{"compound": "Cs2RbNbOF5", "space_group": "I4mm", "system": "+2% biaxial strain in the (100) plane, other dimensions held", "method": "r2SCAN", "density of states within about 0.2 eV of the Fermi level [states/eV per atom]": 0.555, "energy relative to the unstrained cell [meV/atom]": 2.871, "mean in-plane stress, positive in tension [GPa]": 1.392}
{"compound": "CsCl-type cobalt monosilicide", "space_group": "#221", "system": "-4.5% biaxial strain in the (001) plane", "method": "LDA", "density of states within about 0.2 eV of the Fermi level [states/eV per atom]": 0.720, "mean Fermi velocity [10⁵ m/s]": 3.119, "spin polarisation near the Fermi level [%]": 8.45, "largest spin moment on one atom [μB]": 0.288}
{"compound": "hexagonal Ta4AuC2Bi", "space_group": "#187", "method": "r2SCAN", "density of states within about 0.2 eV of the Fermi level [states/eV per atom]": 0.306}
{"compound": "hexagonal CoReAs2", "space_group": "#194", "method": "rSCAN", "density of states within about 0.2 eV of the Fermi level [states/eV per atom]": 0.622}
{"compound": "rhombohedral Pd4Ag", "space_group": "#166", "method": "LAK", "density of states within about 0.2 eV of the Fermi level [states/eV per atom]": 1.465}
{"compound": "monoclinic NiTlSe", "space_group": "#12", "method": "r2SCAN+rVV10", "density of states within about 0.2 eV of the Fermi level [states/eV per atom]": 0.278}
{"compound": "orthorhombic HfRh5", "space_group": "#65", "system": "at 4 GPa", "method": "OFR2", "density of states within about 0.2 eV of the Fermi level [states/eV per atom]": 1.101}
{"compound": "delta′-Ti2N", "space_group": "I41/amd", "method": "LDA", "density of states within about 0.2 eV of the Fermi level [states/eV per atom]": 0.437}